formula  case  method  remark  result
thermal ALD of Mo on Mo(110) using MoOCl₄ and H₂O  doses: 10 Pa for 2 s then 100 Pa for 10 s, with 5 s purges  a mean-field microkinetic model on RPBE//rev-vdW-DF2 (worse than guessing on published processes)  this model missed its lab check; saturation is unsure, as dense layers rebuild the surface; no growth of Mo, with solid Mo4O11 favoured; that may be false, as this functional puts deposition too far uphill  net Mo growth per cycle (100 °C) 0.00 atoms/nm²; net Mo growth per cycle (200 °C) 0.00 atoms/nm²; net Mo growth per cycle (300 °C) 0.00 atoms/nm²; net Mo growth per cycle (400 °C) 0.00 atoms/nm²
thermal AB-cycle ALD of Mo₃Si (A = MoO₂Cl₂, B = SiH₂Cl₂) on Si-terminated Mo₃Si(110)  doses: 10 Pa for 2 s then 100 Pa for 10 s, with 5 s purges  a mean-field microkinetic model on RPBE//rev-vdW-DF2 (worse than guessing on published processes)  this model missed its lab check; some by-products' volatility is assumed; saturation is unsure, as dense layers rebuild the surface; no growth of Mo3Si, with solid SiO2 favoured; that may be false, as this functional puts deposition too far uphill; not yet steady  net Mo growth per cycle (100 °C) 0.011 atoms/nm²; net Si growth per cycle (100 °C) 0.021 atoms/nm²